First-principles data

compound  space group  case  functional  remark  result
YFe5Al7  Imm2, orthorhombic  ion: Al, by: vacancy, directions: 1  a learned potential (on structures that it relaxed and DFT didn't)  -  diffusion barrier of aluminum vacancies along the easiest route, computed with a machine-learning force field (MLFF) 0.62 eV
Sc5Ga2Sb  I4/mcm, tetragonal  -  DFT (r2SCAN)  -  particle elongation (Gibbs–Wulff construction) 1; flatness of the crystal's equilibrium form 1.229; Wulff-averaged surface energy 1.24 J/m^2; formation energy of a 5 nm nanoparticle -0.525 eV/atom; sphericity of the Wulff shape 0.97
Hf6CN2  P-31m, trigonal  dilute W solute  DFT (r2SCAN)  -  W solution energy E_sol 1.34 eV; ΔH_sol(W) at saturation 1.53 eV; V(cell with one W solute) − V(pristine cell) -7.2 Å3
CrSi17N24  Pm, monoclinic  -  DFT (r2SCAN)  -  formation enthalpy -1.22 eV/atom
YAu3  Pmmn  -  DFT (r2SCAN)  -  atomic volume 19.8 Å^3/atom
RbHgAs  P63/mmc, hexagonal  (11-24) facet  r²SCAN+rVV10  -  surface formation energy 0.41 J/m^2
Zr3Te  I-4, tetragonal  -  DFT (PBEsol)  -  Wulff-averaged surface energy 1.465 J/m^2; dominant facet family's share of the equilibrium crystal shape (ECS) area 27 %; flatness of the crystal's equilibrium form 1.09; particle elongation (Gibbs–Wulff construction) 1; sphericity of the Wulff shape 0.97; formation energy of a 5 nm nanoparticle -0.316 eV/atom
Mn3WO6  R-3, rhombohedral  -  r²SCAN+U+rVV10  -  formation enthalpy -2.13 eV/atom
Tl2HgSiSe4  I-42m, tetragonal  -  hybrid DFT (HSE06)  -  hole Fermi surface complexity factor (HSE06) 2.5; smallest eigenvalue of the HSE06 hole effective mass tensor 0.47 m_0; maximum effective mass of holes over all directions with the HSE06 hybrid functional 3.86 m_0; min[E_VB1(k) − E_VB2(k)] for the top two valence bands near the VBM (HSE06) 0.53 eV; assured HSE06 complexity factor for holes 2.5; assured hole density-of-states effective mass (HSE06) 1.22 m_0
Ca2Pd5P2  P4/mmm, tetragonal  (113) facet  DFT (r2SCAN)  -  E_vac − EF 3.75 eV
Ca3Pt3Ga  Cmcm, orthorhombic  -  DFT (r2SCAN)  -  volumetric mass density 8.40 g/cm³; energy above the lowest-energy combination of other phases 33 meV/atom; crystal binding energy relative to isolated atoms 4.73 eV/atom; N(EF) 0.39 per eV per atom
Cu2InS3  Fdd2, orthorhombic  -  hybrid DFT (HSE06)  -  atomic volume 20.1 Å^3/atom
InSb2Te4  R-3m, rhombohedral  (0001) facet  r²SCAN+rVV10  -  surface formation energy 0.17 J/m^2
Th2PdZn16  R3m  (10-11) surface  DFT (r2SCAN)  -  surface formation energy 1.37 J/m^2
SrCu4Ga2  I4/mcm  -  DFT (r2SCAN)  −1.81 eV on another face  Ead of F using r²SCAN -2.783 eV
CaLaGa3O7  Cmm2, orthorhombic  -  DFT (r2SCAN)  -  formation enthalpy -2.67 eV/atom